compound, space group, theory, remark, enthalpy of formation [eV per atom]
Nb₂Se₅, P2/m, SevenNet-0 (machine-learned potential), -, -0.49
ordered Sc₀.₅In₀.₅N, P4/mmm, r²SCAN+rVV10, -, -1.11
KLaNbRuO₆, F4̄3m, PBEsol, -, -2.42
ordered MgS₀.₆Se₀.₄, R3m, MACE-MPA-0 (machine-learned potential), -, -1.35
HfZrTi₂Si₈, C222, PBE, -, -0.52
K6NbAsSe8, R3, PBE, -, -0.97
CsCl-type LiAu, Pm-3m, MACE-MPA-0 (machine-learned potential), -, -0.54
HfAlC2, P4/mmm, r2SCAN, -, -0.21
Ba₂InTaO₆, P4/mmm, PBE, -, -2.63
YSc₂In₂N₅, R3̄m, PBE, doubtful: it includes the strain energy of another functional's geometry, -0.94
RbAgF₃, I4/mcm, SevenNet-0 (machine-learned potential), doubtful, -1.84
TiReS3Te, P3m1, r2SCAN, doubtful: it includes the strain energy of another functional's geometry, -0.64
Hf3ZrO8, Amm2, SevenNet-0 (machine-learned potential), -, -3.48
KScZn2F8, Cm, WC, -, -2.93
BaSrMgTeO6, F-43m, PBE, -, -2.28
HfSSe, P3m1, PBE+D3(BJ), -, -1.52